Pb2Ti4O9F2 (space group C2/m)
functional: AMSET without the carriers' screening of phonons (r2SCAN's bands fitted to HSE06's, with spin-orbit coupling)
μ_p at 300 K from AMSET: 8 cm²/(V s)
p-type PF_max (AMSET, 300 K): 3.8 μW/(cm K²)
Seebeck coefficient calculated with AMSET at 300 K and a hole concentration of 10¹⁹ cm⁻³: 402 uV/K
figure of merit zT at 300 K and optimal hole doping, using an assumed value of κ_l: 0.11
hole drift mobility along the second-best axis at T = 300 K from AMSET: 10 cm²/(V s)
inverse hole lifetime due to polar phonons in the impurity-free crystal at 300 K: 107.2 per ps

ZnGeAsP (space group I212121)
functional: AMSET without the carriers' screening of phonons (r2SCAN's bands fitted to HSE06's, with spin-orbit coupling)
μ_p at 300 K from AMSET: 474 cm²/(V s)
Seebeck coefficient calculated with AMSET at 300 K and a hole concentration of 10¹⁹ cm⁻³: 258 uV/K
hole drift mobility along the second-best axis at T = 300 K from AMSET: 482 cm²/(V s)
inverse hole lifetime due to polar phonons in the impurity-free crystal at 300 K: 7.8 per ps
relative contribution of polar optical phonons to hole scattering in the pure crystal at 300 K: 86 %
σ (p = 10¹⁹ cm⁻³, 300 K, AMSET): 249 S/cm

CdAlSbTe (space group R3m), temperature: 300, carriers: holes, doping: 19
functional: AMSET in r2SCAN
μ_p at 300 K from AMSET: 106 cm²/(V s)
Seebeck coefficient calculated with AMSET at 300 K and a hole concentration of 10¹⁹ cm⁻³: 310 uV/K
p-type PF_max (AMSET, 300 K): 25.4 μW/(cm K²)

Pb5Ti5O14 (space group P1)
functional: AMSET without the carriers' screening of phonons (r2SCAN's bands fitted to HSE06's, with spin-orbit coupling)
μ_p at 300 K from AMSET: 3 cm²/(V s)
p-type PF_max (AMSET, 300 K): 1.9 μW/(cm K²)
Seebeck coefficient calculated with AMSET at 300 K and a hole concentration of 10¹⁹ cm⁻³: 393 uV/K
figure of merit zT at 300 K and optimal hole doping, using an assumed value of κ_l: 0.05
hole drift mobility along the second-best axis at T = 300 K from AMSET: 2 cm²/(V s)
inverse hole lifetime due to polar phonons in the impurity-free crystal at 300 K: 166.1 per ps

Zn4OS3 (space group P-43m), temperature: 300, carriers: holes, doping: 19
functional: AMSET in r2SCAN
μ_p at 300 K from AMSET: 25 cm²/(V s)
Seebeck coefficient calculated with AMSET at 300 K and a hole concentration of 10¹⁹ cm⁻³: 402 uV/K
p-type PF_max (AMSET, 300 K): 29.3 μW/(cm K²)

Sn2O3 (space group R-3), temperature: 300, carriers: holes, doping: 19
functional: AMSET in r2SCAN with spin-orbit coupling
μ_p at 300 K from AMSET: 40 cm²/(V s)
Seebeck coefficient calculated with AMSET at 300 K and a hole concentration of 10¹⁹ cm⁻³: 240 uV/K
p-type PF_max (AMSET, 300 K): 4.6 μW/(cm K²)

CuBe2GaTe4 (space group I-4), temperature: 300, bands: hse06, carriers: holes, doping: 19
functional: AMSET without the carriers' screening of phonons (r2SCAN's bands fitted to HSE06's, with spin-orbit coupling)
μ_p at 300 K from AMSET: 232 cm²/(V s)
hole drift mobility along the second-best axis at T = 300 K from AMSET: 223 cm²/(V s)
relative contribution of polar optical phonons to hole scattering in the pure crystal at 300 K: 90 %
inverse hole lifetime due to polar phonons in the impurity-free crystal at 300 K: 16.9 per ps
μ_p from AMSET at 300 K and 10¹⁹ holes/cm³: 113 cm²/(V s)
σ (p = 10¹⁹ cm⁻³, 300 K, AMSET): 180 S/cm

Cu2CdSiSe3S (space group Cm)
functional: AMSET without the carriers' screening of phonons (r2SCAN's bands fitted to HSE06's, with spin-orbit coupling)
μ_p at 300 K from AMSET: 67 cm²/(V s)
p-type PF_max (AMSET, 300 K): 9.2 μW/(cm K²)
Seebeck coefficient calculated with AMSET at 300 K and a hole concentration of 10¹⁹ cm⁻³: 281 uV/K
figure of merit zT at 300 K and optimal hole doping, using an assumed value of κ_l: 0.21
hole drift mobility along the second-best axis at T = 300 K from AMSET: 37 cm²/(V s)
inverse hole lifetime due to polar phonons in the impurity-free crystal at 300 K: 45.6 per ps

chalcopyrite BeGeP2, temperature: 300, carriers: holes, doping: 19
functional: AMSET in r2SCAN with spin-orbit coupling
μ_p at 300 K from AMSET: 461 cm²/(V s)
Seebeck coefficient calculated with AMSET at 300 K and a hole concentration of 10¹⁹ cm⁻³: 318 uV/K
p-type PF_max (AMSET, 300 K): 44.1 μW/(cm K²)

Ta2Pd3Se8 (space group Pbam)
functional: AMSET without the carriers' screening of phonons (r2SCAN's bands fitted to HSE06's, with spin-orbit coupling)
μ_p at 300 K from AMSET: 26 cm²/(V s)
p-type PF_max (AMSET, 300 K): 9.9 μW/(cm K²)
Seebeck coefficient calculated with AMSET at 300 K and a hole concentration of 10¹⁹ cm⁻³: 414 uV/K
figure of merit zT at 300 K and optimal hole doping, using an assumed value of κ_l: 0.26
hole drift mobility along the second-best axis at T = 300 K from AMSET: 27 cm²/(V s)
inverse hole lifetime due to polar phonons in the impurity-free crystal at 300 K: 36.8 per ps

AgZnGaS3 (space group Cc), temperature: 300, bands: hse06, carriers: holes, doping: 19
functional: AMSET without the carriers' screening of phonons (r2SCAN's bands fitted to HSE06's, with spin-orbit coupling)
μ_p at 300 K from AMSET: 17 cm²/(V s)
hole drift mobility along the second-best axis at T = 300 K from AMSET: 8 cm²/(V s)
relative contribution of polar optical phonons to hole scattering in the pure crystal at 300 K: 93 %
inverse hole lifetime due to polar phonons in the impurity-free crystal at 300 K: 79.0 per ps
μ_p from AMSET at 300 K and 10¹⁹ holes/cm³: 9 cm²/(V s)
σ (p = 10¹⁹ cm⁻³, 300 K, AMSET): 15 S/cm

Ba2CuScO4 (space group P4/mmm), temperature: 300, carriers: holes, doping: 19
functional: AMSET, without screening, in r2SCAN+U with spin-orbit coupling
μ_p at 300 K from AMSET: 7 cm²/(V s)
Seebeck coefficient calculated with AMSET at 300 K and a hole concentration of 10¹⁹ cm⁻³: 328 uV/K
p-type PF_max (AMSET, 300 K): 3.7 μW/(cm K²)

CdBeSe2 (space group I-42d), temperature: 300, bands: hse06, carriers: holes, doping: 19
functional: AMSET without the carriers' screening of phonons (r2SCAN's bands fitted to HSE06's, with spin-orbit coupling)
μ_p at 300 K from AMSET: 35 cm²/(V s)
hole drift mobility along the second-best axis at T = 300 K from AMSET: 31 cm²/(V s)
relative contribution of polar optical phonons to hole scattering in the pure crystal at 300 K: 97 %
inverse hole lifetime due to polar phonons in the impurity-free crystal at 300 K: 73.5 per ps
μ_p from AMSET at 300 K and 10¹⁹ holes/cm³: 22 cm²/(V s)
σ (p = 10¹⁹ cm⁻³, 300 K, AMSET): 36 S/cm

AgHg2AlTe4 (space group I-42m)
functional: AMSET without the carriers' screening of phonons (r2SCAN's bands fitted to HSE06's, with spin-orbit coupling)
μ_p at 300 K from AMSET: 36 cm²/(V s)
p-type PF_max (AMSET, 300 K): 7.0 μW/(cm K²)
Seebeck coefficient calculated with AMSET at 300 K and a hole concentration of 10¹⁹ cm⁻³: 288 uV/K
figure of merit zT at 300 K and optimal hole doping, using an assumed value of κ_l: 0.18
hole drift mobility along the second-best axis at T = 300 K from AMSET: 34 cm²/(V s)
inverse hole lifetime due to polar phonons in the impurity-free crystal at 300 K: 85.0 per ps

ZnInGaO4 (space group R3m)
functional: AMSET without the carriers' screening of phonons (r2SCAN's bands fitted to HSE06's, with spin-orbit coupling)
μ_p at 300 K from AMSET: 7 cm²/(V s)
Seebeck coefficient calculated with AMSET at 300 K and a hole concentration of 10¹⁹ cm⁻³: 437 uV/K
hole drift mobility along the second-best axis at T = 300 K from AMSET: 11 cm²/(V s)
inverse hole lifetime due to polar phonons in the impurity-free crystal at 300 K: 75.6 per ps
relative contribution of polar optical phonons to hole scattering in the pure crystal at 300 K: 81 %
σ (p = 10¹⁹ cm⁻³, 300 K, AMSET): 7 S/cm

chalcopyrite AgInTe2
functional: AMSET without the carriers' screening of phonons (r2SCAN's bands fitted to HSE06's, with spin-orbit coupling)
μ_p at 300 K from AMSET: 115 cm²/(V s)
p-type PF_max (AMSET, 300 K): 10.1 μW/(cm K²)
Seebeck coefficient calculated with AMSET at 300 K and a hole concentration of 10¹⁹ cm⁻³: 253 uV/K
figure of merit zT at 300 K and optimal hole doping, using an assumed value of κ_l: 0.24
hole drift mobility along the second-best axis at T = 300 K from AMSET: 103 cm²/(V s)
inverse hole lifetime due to polar phonons in the impurity-free crystal at 300 K: 31.7 per ps
measured: hole mobility = 100 cm²/(V s)

Sc2SnTe4 (space group Pnma), temperature: 300, bands: hse06, carriers: holes, doping: 19
functional: AMSET without the carriers' screening of phonons (r2SCAN's bands fitted to HSE06's, with spin-orbit coupling)
μ_p at 300 K from AMSET: 10 cm²/(V s)
hole drift mobility along the second-best axis at T = 300 K from AMSET: 7 cm²/(V s)
relative contribution of polar optical phonons to hole scattering in the pure crystal at 300 K: 97 %
inverse hole lifetime due to polar phonons in the impurity-free crystal at 300 K: 176.6 per ps
μ_p from AMSET at 300 K and 10¹⁹ holes/cm³: 10 cm²/(V s)
σ (p = 10¹⁹ cm⁻³, 300 K, AMSET): 16 S/cm

LiCuO (space group I4/mmm), temperature: 300, carriers: holes, doping: 19
functional: AMSET, without screening, in r2SCAN with spin-orbit coupling
μ_p at 300 K from AMSET: 13 cm²/(V s)
Seebeck coefficient calculated with AMSET at 300 K and a hole concentration of 10¹⁹ cm⁻³: 416 uV/K
p-type PF_max (AMSET, 300 K): 2.9 μW/(cm K²)

Ta2Pt3Se8 (space group Pbam)
functional: AMSET without the carriers' screening of phonons (r2SCAN's bands fitted to HSE06's, with spin-orbit coupling)
μ_p at 300 K from AMSET: 28 cm²/(V s)
p-type PF_max (AMSET, 300 K): 7.5 μW/(cm K²)
Seebeck coefficient calculated with AMSET at 300 K and a hole concentration of 10¹⁹ cm⁻³: 369 uV/K
figure of merit zT at 300 K and optimal hole doping, using an assumed value of κ_l: 0.21
hole drift mobility along the second-best axis at T = 300 K from AMSET: 29 cm²/(V s)
inverse hole lifetime due to polar phonons in the impurity-free crystal at 300 K: 48.2 per ps

zinc-blende CdS (space group F-43m), temperature: 300, bands: hse06, carriers: holes, doping: 19
functional: AMSET without the carriers' screening of phonons (r2SCAN's bands fitted to HSE06's, with spin-orbit coupling)
μ_p at 300 K from AMSET: 19 cm²/(V s)
hole drift mobility along the second-best axis at T = 300 K from AMSET: 19 cm²/(V s)
relative contribution of polar optical phonons to hole scattering in the pure crystal at 300 K: 85 %
inverse hole lifetime due to polar phonons in the impurity-free crystal at 300 K: 89.0 per ps
μ_p from AMSET at 300 K and 10¹⁹ holes/cm³: 13 cm²/(V s)
σ (p = 10¹⁹ cm⁻³, 300 K, AMSET): 21 S/cm
measured: CdS (wurtzite, P63mc): hole mobility = 50 cm²/(V s) (300 K)

AgInTeSe (space group Cc), temperature: 300, bands: hse06, carriers: holes, doping: 19
functional: AMSET without the carriers' screening of phonons (r2SCAN's bands fitted to HSE06's, with spin-orbit coupling)
μ_p at 300 K from AMSET: 92 cm²/(V s)
hole drift mobility along the second-best axis at T = 300 K from AMSET: 62 cm²/(V s)
relative contribution of polar optical phonons to hole scattering in the pure crystal at 300 K: 94 %
inverse hole lifetime due to polar phonons in the impurity-free crystal at 300 K: 38.5 per ps
μ_p from AMSET at 300 K and 10¹⁹ holes/cm³: 49 cm²/(V s)
σ (p = 10¹⁹ cm⁻³, 300 K, AMSET): 78 S/cm

HgBeS2 (space group I-42d), temperature: 300, carriers: holes, doping: 19
functional: AMSET in r2SCAN with spin-orbit coupling
μ_p at 300 K from AMSET: 12 cm²/(V s)
Seebeck coefficient calculated with AMSET at 300 K and a hole concentration of 10¹⁹ cm⁻³: 311 uV/K
p-type PF_max (AMSET, 300 K): 18.6 μW/(cm K²)

Cd2ZnTe3 (space group Cc)
functional: AMSET without the carriers' screening of phonons (r2SCAN's bands fitted to HSE06's, with spin-orbit coupling)
μ_p at 300 K from AMSET: 63 cm²/(V s)
p-type PF_max (AMSET, 300 K): 7.5 μW/(cm K²)
Seebeck coefficient calculated with AMSET at 300 K and a hole concentration of 10¹⁹ cm⁻³: 271 uV/K
figure of merit zT at 300 K and optimal hole doping, using an assumed value of κ_l: 0.19
hole drift mobility along the second-best axis at T = 300 K from AMSET: 64 cm²/(V s)
inverse hole lifetime due to polar phonons in the impurity-free crystal at 300 K: 52.8 per ps

2H β-GaSe, temperature: 300, bands: hse06, carriers: holes, doping: 19
functional: AMSET without the carriers' screening of phonons (r2SCAN's bands fitted to HSE06's, with spin-orbit coupling)
μ_p at 300 K from AMSET: 107 cm²/(V s)
hole drift mobility along the second-best axis at T = 300 K from AMSET: 30 cm²/(V s)
relative contribution of polar optical phonons to hole scattering in the pure crystal at 300 K: 87 %
inverse hole lifetime due to polar phonons in the impurity-free crystal at 300 K: 37.9 per ps
μ_p from AMSET at 300 K and 10¹⁹ holes/cm³: 50 cm²/(V s)
σ (p = 10¹⁹ cm⁻³, 300 K, AMSET): 81 S/cm
measured: hole mobility = 60 cm²/(V s) (hexagonal, in the basal plane)